DFT results

crystal  space group  system  method  remark  result
zinc-blende GeSi  -  (001) biaxial strain, ε = -0.75%  WC  -  E_strained − E_unstrained 1.149 meV atom⁻¹; mean biaxial stress (tension positive) -1.166 GPa
rhombohedral Al₂AsP  R3m, no. 160  (11-20) biaxial strain, ε = -1.2%  GFN1-xTB (tight binding)  -  E_strained − E_unstrained 2.570 meV atom⁻¹; mean biaxial stress (tension positive) -1.604 GPa
tetragonal KLaO₄Ti  P4/nmm, no. 129  (001) biaxial strain, ε = +0.8%  r²SCAN  -  E_strained − E_unstrained 0.853 meV atom⁻¹; mean biaxial stress (tension positive) 1.367 GPa
tetragonal CdMgP₄Sn₂  I-4, no. 82  (001) biaxial strain, ε = +2%  PET-OMat-S (machine-learned potential)  -  E_strained − E_unstrained 4.582 meV atom⁻¹; mean biaxial stress (tension positive) 1.383 GPa
rhombohedral Al₂SeTe  R3m, no. 160  [11-20]–[0001] shear strain: +0.75%  SevenNet-l3i5+D3(BJ) (machine-learned potential)  -  E_strained − E_unstrained 0.037 meV atom⁻¹; τ_shear 0.052 GPa
Ba2SnTiO6  Fm-3m  +1% biaxial strain in the (001) plane  PET-OMAD-S (machine-learned potential)  -  E_strained − E_unstrained 2.491 meV atom⁻¹; mean biaxial stress (tension positive) 2.947 GPa
BaPbO3  Imma  +1.6% biaxial strain in the (001) plane  PBE  doubtful  E_strained − E_unstrained 4.050 meV atom⁻¹
hexagonal O₄TaW  P-6m2, no. 187  (0001) biaxial strain, ε = -0.75%  rVV10  doubtful  E_strained − E_unstrained 2.618 meV atom⁻¹